Formula & Symmetry & Theory & Result \\
\hline
Ba2Ag3AuZn4 & P-4m2 & DFT (r2SCAN) & states at Fermi level with spin-orbit coupling 0.42 per eV per atom \\
La2Ag3InGa4 & P-4m2 & DFT (r2SCAN) & field gradient Vzz (La) 6.36 ×10²¹ V/m²; field gradient's asymmetry (La) 0.44; quadrupole coupling size (La) 31.7 MHz; highest NQR line (La) 6.66 MHz; field gradient Vzz (In) -7.01 ×10²¹ V/m²; field gradient's asymmetry (In) 0.00 \\
monoclinic Na$_3$PuS$_4$ & P2/c & hybrid DFT (HSE06) & calculated band gap 0.79 eV \\
tetragonal CaSeO$_4$ (calcium selenate) & I4$_1$/amd & DFT (r2SCAN) & mean Bader charge (Ca) 1.68 e; mean Bader charge (Se) 3.01 e; mean Bader charge (O) -1.17 e \\